According to HSE, an O vacancy with added F near the interface of SiO2 on Si0.75Ge0.25(110) strained to Si (0.3 Å into the amorphous SiO2 from interface 1) (remark: one site in one model; this method missed its lab check) has an isotropic Si-29 hyperfine coupling constant of the atom with the largest spin density, charge state 0 of -156.9 MHz.